Calculated properties

## breaking of the Ga-N bond in a cluster model of GaN, GaCl2(H2O)-NHGa(OH)2(H2O), on reaction with F⁻ in the aqueous phase, 3 further explicit waters, etchant at 1 mol/L, a path on which the metal first binds the new group
LC-ωPBE-D3(BJ)/SMD//B3LYP-D4 results
remark: this method missed its lab check; the change with temperature is unreliable; the metal has fewer neighbors than in many solids, so may react far more easily than its film; the metal may hold too few waters; ωB97M-V's barriers on metals are below measured ones; forms with a further bridge, which can be much lower, were left out
log10(k_Eyring/s⁻¹) per bond at 80 °C with 1 mol/L etchant: 2.1

## the aqueous cleavage of the Ge-O bond of Ge(OH)3-OSiH3 (a cluster model of SiGe's oxide) by H3PO4, 1 further explicit water, etchant at 1 mol/L, associative path
ωB97M-V/C-PCM//B3LYP-D4 results
remark: this method missed its lab check; the change with temperature is unreliable
log10(k_Eyring/s⁻¹) per bond at 80 °C with 1 mol/L etchant: 5.3
log10(k_Eyring/s⁻¹) per bond at 160 °C with 1 mol/L etchant: 4.6

## Si–Si bond cleavage in SiF3-SiH3 (a cluster model of silicon) via acid hydrolysis with aqueous H3O⁺, 3 further explicit waters, etchant at 1 mol/L, associative path
LC-ωPBE-D3(BJ)/SMD//B3LYP-D4 results
remark: this method missed its lab check; the change with temperature is unreliable; probably too high, as the hydronium must stay beside the bond
log10(k_Eyring/s⁻¹) per bond at 80 °C with 1 mol/L etchant: -16.2
log10(k_Eyring/s⁻¹) per bond at 160 °C with 1 mol/L etchant: -12.7

## the aqueous oxidation of the Si-Sn bond of SiH2(OH)-SnH3 (a cluster model of SiGeSn) by H2O2, 3 further explicit waters, etchant at 1 mol/L, multistep oxidation
DLPNO-CCSD(T)/CBS//B3LYP-D4 plus ωB97M-V/SMD solvation results
remark: this method missed its lab check
log10(k_Eyring/s⁻¹) per bond at 25 °C with 1 mol/L etchant: -2.9

## OH⁻ attack on SiH(OH)2-H in water leading to Si–H cleavage, 3 further explicit waters, etchant at 1 mol/L, associative path
ωB97M-V/C-PCM//B3LYP-D4 results
remark: this method missed its lab check; the change with temperature is unreliable
log10(k_Eyring/s⁻¹) per bond at 80 °C with 1 mol/L etchant: 6.4

## reaction in which HO2⁻ in water oxidizes the silicon–silicon bond of the Si model cluster SiH(SiH3)2-SiH3, 6 further explicit waters, etchant at 1 mol/L, multistep oxidation
r2SCAN-D4/SMD//B3LYP-D4 results
remark: this method missed its lab check; the change with temperature is unreliable
log10(k_Eyring/s⁻¹) per bond at 80 °C with 1 mol/L etchant: 5.3

## cluster-model (Si10, H-capped, (100)-like) edge SiHF-Si bond under oxidation by H2O2 with F⁻ in aqueous solution, 3 further explicit waters, etchant at 1 mol/L, its parts already together, multistep oxidation
LC-ωPBE-D3(BJ)/SMD//B3LYP-D4 results
remark: this method missed its lab check; the change with temperature is unreliable; B3LYP-D4 and ωB97M-V disagree, so the saddle may be misplaced
per-bond log10 TST rate (rate in s⁻¹) for 1 M preassociated etchant at T = 80 °C: -1.9

## aqueous-phase hydrolytic cleavage of the Si–F bond of Si(OH)3-F with H3O⁺ as the acid, 4 further explicit waters, etchant at 1 mol/L, associative path
LC-ωPBE-D3(BJ)/SMD//B3LYP-D4 results
remark: this method missed its lab check; the change with temperature is unreliable; probably too high, as the hydronium must stay beside the bond
log10(k_Eyring/s⁻¹) per bond at 80 °C with 1 mol/L etchant: -2.1
log10(k_Eyring/s⁻¹) per bond at 160 °C with 1 mol/L etchant: -1.3

## aqueous cleavage of the Si-Ge bond of SiH2-Ge on an edge of a ten-atom cage cut from silicon and capped with H, as on a (100) face, with Si elsewhere (a cluster model of SiGe) by F⁻, 3 further explicit waters, etchant at 1 mol/L, associative path
LC-ωPBE-D3(BJ)/SMD//B3LYP-D4 results
remark: this method missed its lab check; the change with temperature is unreliable; ωB97M-V's barriers for Ge and SiGe are far above those from measured etch rates
log10(k_Eyring/s⁻¹) per bond at 80 °C with 1 mol/L etchant: -4.7

## scission of the Ge–O linkage in Ge(GeH3)(OH)2–OGeH3 (cluster representing the native oxide on Ge) by the OH⁻ anion in water, 3 further explicit waters, etchant at 1 mol/L, associative path
r2SCAN-D4/SMD//B3LYP-D4 results
remark: this method missed its lab check; the change with temperature is unreliable
log10(k_Eyring/s⁻¹) per bond at 80 °C with 1 mol/L etchant: 7.0

## aqueous-phase Si–O bond scission in the SiO2 cluster model Si(OSiH3)3-OSiH3 by HF in the presence of H3PO4, 3 further explicit waters, etchant at 1 mol/L, its parts already together, associative path
LC-ωPBE-D3(BJ)/SMD//B3LYP-D4 results
remark: this method missed its lab check; the change with temperature is unreliable
per-bond log10 TST rate (rate in s⁻¹) for 1 M preassociated etchant at T = 80 °C: 0.4
per-bond log10 TST rate (rate in s⁻¹) for 1 M preassociated etchant at T = 160 °C: 0.4

## Si–O bond cleavage in SiF3-OZr(OH)3 (zirconium silicate cluster model) by OH⁻ in aqueous solution, 3 further explicit waters, etchant at 1 mol/L, associative path
PBE0-D3(BJ)/SMD//B3LYP-D4 results
remark: this method missed its lab check; the change with temperature is unreliable; the metal has fewer neighbors than in many solids, so may react far more easily than its film; the metal may hold too few waters; forms with a further bridge, which can be much lower, were left out
log10(k_Eyring/s⁻¹) per bond at 80 °C with 1 mol/L etchant: 5.9

## aqueous-phase hydrolysis of the Ti-O linkage by H3O⁺ in the Ti(OH)F2-OTi(OH)3 cluster representing TiO2, 3 further explicit waters, etchant at 1 mol/L, hydrolysis
PBE0-D3(BJ)/SMD//B3LYP-D4 results
remark: this method missed its lab check; the change with temperature is unreliable; the metal has fewer neighbors than in many solids, so may react far more easily than its film; the metal may hold too few waters; ωB97M-V's barriers on metals are below measured ones; forms with a further bridge, which can be much lower, were left out
log10(k_Eyring/s⁻¹) per bond at 80 °C with 1 mol/L etchant: 6.4
log10(k_Eyring/s⁻¹) per bond at 160 °C with 1 mol/L etchant: 5.9

## rupture of the Si-N bond of Si(NHSiH3)(NH2)2-NH2 (cluster model of silicon nitride) in aqueous solution by the anion HO2⁻ with its O-O bond kept, 3 further explicit waters, etchant at 1 mol/L, associative path
LC-ωPBE-D3(BJ)/SMD//B3LYP-D4 results
remark: this method missed its lab check; the change with temperature is unreliable; ωB97M-V's Si-N barriers are far below those from measured etch rates
log10(k_Eyring/s⁻¹) per bond at 80 °C with 1 mol/L etchant: 5.2

## aqueous-phase hydrolysis of the Si-Ge linkage by H3O⁺ in the SiH(OH)2-GeH3 cluster representing SiGe, 3 further explicit waters, etchant at 1 mol/L, direct path with no adduct
PBE0-D3(BJ)/SMD//B3LYP-D4 results
remark: this method missed its lab check; the change with temperature is unreliable; probably too high, as the hydronium must stay beside the bond; ωB97M-V's barriers for Ge and SiGe are far above those from measured etch rates
log10(k_Eyring/s⁻¹) per bond at 80 °C with 1 mol/L etchant: -6.7
log10(k_Eyring/s⁻¹) per bond at 160 °C with 1 mol/L etchant: -4.9

## the aqueous oxidation of the Si-Ge bond of Si(GeH3)(OH)2-GeH3 (a cluster model of SiGe) by HO2⁻, 2 further explicit waters, etchant at 1 mol/L, multistep oxidation
r2SCAN-D4/SMD//B3LYP-D4 results
remark: this method missed its lab check; the change with temperature is unreliable; rough, as its top isn't a saddle; ωB97M-V's barriers for Ge and SiGe are far above those from measured etch rates
log10(k_Eyring/s⁻¹) per bond at 80 °C with 1 mol/L etchant: 7.5

## hydrolysis of the Si–O bond in the SiO2 cluster model Si(OH)F2-OSiH3 by H2O in aqueous solution, 4 further explicit waters, in pure water, associative path
PBE0-D3(BJ)/SMD//B3LYP-D4 results
remark: this method missed its lab check; the change with temperature is unreliable
log10(k_Eyring/s⁻¹) per bond at 80 °C in pure water: 4.9
log10(k_Eyring/s⁻¹) per bond at 160 °C in pure water: 4.5

## aqueous-phase scission of the indium–phosphorus bond in In(OH)2(H2O)-PH2 (a molecular model for InP) by HF, 6 further explicit waters, etchant at 1 mol/L, a path on which the metal first binds the new group
LC-ωPBE-D3(BJ)/SMD//B3LYP-D4 results
remark: this method missed its lab check; the change with temperature is unreliable; the metal has fewer neighbors than in many solids, so may react far more easily than its film; the metal may hold too few waters; ωB97M-V's barriers on metals are below measured ones
log10(k_Eyring/s⁻¹) per bond at 80 °C with 1 mol/L etchant: 1.5

## aqueous cleavage of the Si-H bond of Si(OSiH3)(SiH3)2-H (a cluster model of silicon's native oxide) by acid hydrolysis with H3O⁺, 3 further explicit waters, etchant at 1 mol/L, direct path with no adduct
DLPNO-CCSD(T)/CBS//B3LYP-D4 plus ωB97M-V/SMD solvation results
remark: this method missed its lab check; the change with temperature is unreliable; a structure keeps a stray imaginary mode; probably too high, as the hydronium must stay beside the bond
log10(k_Eyring/s⁻¹) per bond at 80 °C with 1 mol/L etchant: -9.6
log10(k_Eyring/s⁻¹) per bond at 160 °C with 1 mol/L etchant: -7.3

## Hf–N bond scission by HF(aq) in the HfF3-NHHf(OH)3 cluster model of an oxidized Hf nitride surface, 3 further explicit waters, etchant at 1 mol/L, a path on which the metal first binds the new group
r2SCAN-D4/SMD//B3LYP-D4 results
remark: this method missed its lab check; the change with temperature is unreliable; the metal has fewer neighbors than in many solids, so may react far more easily than its film; the metal may hold too few waters; ωB97M-V's barriers on metals are below measured ones; forms with a further bridge, which can be much lower, were left out
log10(k_Eyring/s⁻¹) per bond at 80 °C with 1 mol/L etchant: 3.3

## aqueous-phase reaction of OH⁻ with SiF3-Si(SiH3)3 (Si cluster model) that breaks the Si-Si bond, 3 further explicit waters, etchant at 1 mol/L, associative path
r2SCAN-D4/SMD//B3LYP-D4 results
remark: this method missed its lab check; the change with temperature is unreliable
log10(k_Eyring/s⁻¹) per bond at 80 °C with 1 mol/L etchant: 6.5

## aqueous cleavage of the Si-P bond of SiF3-PH2 (a cluster model of phosphorus-doped silicon) by HF, 3 further explicit waters, etchant at 1 mol/L, associative path
DLPNO-CCSD(T)/CBS//B3LYP-D4 plus ωB97M-V/SMD solvation results
remark: this method missed its lab check; the change with temperature is unreliable
log10(k_Eyring/s⁻¹) per bond at 80 °C with 1 mol/L etchant: 5.0

## aqueous-phase hydrolysis of the Cd-Te linkage by H3O⁺ in the Cd(OH)(H2O)2-TeH cluster representing CdTe, 3 further explicit waters, etchant at 1 mol/L, hydrolysis
PBE0-D3(BJ)/SMD//B3LYP-D4 results
remark: this method missed its lab check; the change with temperature is unreliable; the metal has fewer neighbors than in many solids, so may react far more easily than its film; the metal may hold too few waters; ωB97M-V's barriers on metals are below measured ones
log10(k_Eyring/s⁻¹) per bond at 80 °C with 1 mol/L etchant: 3.6
log10(k_Eyring/s⁻¹) per bond at 160 °C with 1 mol/L etchant: 5.8

## aqueous oxidation of the Ge-Si bond of GeH2-Si on an edge of a ten-atom cage cut from silicon and capped with H, as on a (100) face, with Si elsewhere (a cluster model of SiGe) by H2O2, 3 further explicit waters, etchant at 1 mol/L, multistep oxidation
ωB97M-V/C-PCM//B3LYP-D4 results
remark: this method missed its lab check; the change with temperature is unreliable; ωB97M-V's barriers for Ge and SiGe are far above those from measured etch rates
log10(k_Eyring/s⁻¹) per bond at 80 °C with 1 mol/L etchant: -10.0

## Si–O bond cleavage in Si(OH)3-OGa(OH)2(H2O) (gallium silicate cluster model) by HF with H3O⁺ in aqueous solution, 3 further explicit waters, etchant at 1 mol/L, its parts already together, associative path
ωB97M-V/SMD//B3LYP-D4 results
remark: this method missed its lab check; the change with temperature is unreliable; the metal has fewer neighbors than in many solids, so may react far more easily than its film; the metal may hold too few waters; forms with a further bridge, which can be much lower, were left out
per-bond log10 TST rate (rate in s⁻¹) for 1 M preassociated etchant at T = 80 °C: 4.4

## Ti–O bond cleavage in Ti(OH)3-OTi(OH)3 (a cluster model of TiO2) by HF2⁻ in aqueous solution, 3 further explicit waters, etchant at 1 mol/L, a path on which the metal first binds the new group
PBE0-D3(BJ)/SMD//B3LYP-D4 results
remark: this method missed its lab check; the change with temperature is unreliable; the metal has fewer neighbors than in many solids, so may react far more easily than its film; the metal may hold too few waters; ωB97M-V's barriers on metals are below measured ones; forms with a further bridge, which can be much lower, were left out
log10(k_Eyring/s⁻¹) per bond at 80 °C with 1 mol/L etchant: 5.6

## aqueous-phase hydrolysis of the Sn-O linkage by H3O⁺ in the SnF3-OSn(OH)3 cluster representing SnO2, 3 further explicit waters, etchant at 1 mol/L, hydrolysis
LC-ωPBE-D3(BJ)/SMD//B3LYP-D4 results
remark: this method missed its lab check; the change with temperature is unreliable; the metal has fewer neighbors than in many solids, so may react far more easily than its film; the metal may hold too few waters; ωB97M-V's barriers on metals are below measured ones; forms with a further bridge, which can be much lower, were left out
log10(k_Eyring/s⁻¹) per bond at 80 °C with 1 mol/L etchant: 3.1
log10(k_Eyring/s⁻¹) per bond at 160 °C with 1 mol/L etchant: 4.9

## aqueous Si-O bond rupture in the Si(NH2)(OH)2-OSiH3 cluster model of Si oxynitride with H2PO4⁻ as the etching species, 3 further explicit waters, etchant at 1 mol/L, associative path
PBE0-D3(BJ)/SMD//B3LYP-D4 results
remark: this method missed its lab check; the change with temperature is unreliable; probably overstates the barrier, as another protonated group would leave first
log10(k_Eyring/s⁻¹) per bond at 80 °C with 1 mol/L etchant: 2.0
log10(k_Eyring/s⁻¹) per bond at 160 °C with 1 mol/L etchant: 3.9

## the aqueous cleavage of the Sc-O bond of ScF2(H2O)-OSc(OH)2(H2O) (a cluster model of Sc2O3) by H3PO4, 3 further explicit waters, etchant at 1 mol/L, a path on which the metal first binds the new group
PBE0-D3(BJ)/SMD//B3LYP-D4 results
remark: this method missed its lab check; the change with temperature is unreliable; the metal has fewer neighbors than in many solids, so may react far more easily than its film; the metal may hold too few waters; ωB97M-V's barriers on metals are below measured ones; forms with a further bridge, which can be much lower, were left out
log10(k_Eyring/s⁻¹) per bond at 80 °C with 1 mol/L etchant: 6.5
log10(k_Eyring/s⁻¹) per bond at 160 °C with 1 mol/L etchant: 7.5

## the aqueous cleavage of the Si-N bond of SiF2-NH in the ring SiF2NH(SiH2NH)3 (a cluster model of silicon nitride) by acid hydrolysis with H3O⁺, 3 further explicit waters, etchant at 1 mol/L, associative path
ωB97M-V/C-PCM//B3LYP-D4 results
remark: this method missed its lab check; the change with temperature is unreliable; ωB97M-V's Si-N barriers are far below those from measured etch rates
log10(k_Eyring/s⁻¹) per bond at 80 °C with 1 mol/L etchant: 4.3
log10(k_Eyring/s⁻¹) per bond at 160 °C with 1 mol/L etchant: 4.3

## the aqueous cleavage of the Si-N bond of Si(NH2)2(OH)-NHSiH3 (a cluster model of silicon nitride) by acid hydrolysis with H3O⁺, 2 further explicit waters, etchant at 1 mol/L, associative path
r2SCAN-D4/SMD//B3LYP-D4 results
remark: this method missed its lab check; the change with temperature is unreliable; probably overstates the barrier, as another protonated group would leave first; ωB97M-V's Si-N barriers are far below those from measured etch rates
log10(k_Eyring/s⁻¹) per bond at 80 °C with 1 mol/L etchant: 5.7
log10(k_Eyring/s⁻¹) per bond at 160 °C with 1 mol/L etchant: 6.7

## OH⁻ attack on SiH(SiH3)F-H (a cluster representing silicon) with Si–H cleavage in water, 3 further explicit waters, etchant at 1 mol/L, associative path
PBE0-D3(BJ)/SMD//B3LYP-D4 results
remark: this method missed its lab check; the change with temperature is unreliable; another path, with a much lower barrier, may be taken instead; rough, as its top isn't a saddle
log10(k_Eyring/s⁻¹) per bond at 80 °C with 1 mol/L etchant: 7.2